Calculated properties

1. CaAs2 (No. 11): PET-OMat-S (machine-learned potential) V/N 23.2 Å³ per atom
2. AgAuIn2 (P4/mmm), at 10 GPa: HSE06 hybrid DFT (remark: doubtful) mean Fermi velocity ⟨vF⟩ 11.53 10⁵ m/s